Simulation summary

trigonal Al$_{2}$BAs$_{3}$ (P3m1) by HSE06 → computed band gap 1.03 eV
α-WB, (110) face, 6.6 Å film by PBE → work function 4.51 eV
Nb, (110)-oriented film, about 9 Å thick, with Ti for the outermost Nb by PBE (remark: doubtful) → net moment 0.56 μB per atom
rhombohedral CoNiSi$_{4}$ (R$\bar{3}$m), (11$\bar{2}$0) face, 3.8 Å film by PBEsol → work function 4.73 eV
rhombohedral WSSe (R3m), 2D sheet, 1 layer by optB86b-vdW (remark: doubtful) → ionization potential 5.94 eV
GaAlBAs3 (P3m1), neutral Ga vacancy, 24-atom cell, from the pure elements by SevenNet-l3i5 (machine-learned potential) → defect formation energy 1.71 eV
monoclinic ordered Hg$_{0.25}$Zn$_{0.75}$S (Cm), (010) face, 9.6 Å film by PBEsol+D3(BJ) (remark: doubtful: it includes the strain energy of another functional's geometry) → surface energy 0.70 J/m²
monoclinic Zr$_{2}$SSe$_{2}$Te (Pm), 2D sheet, 1 layer by vdW-DF-C09 (remark: doubtful) → density of states within about 0.2 eV of the Fermi level 0.121 states/eV per atom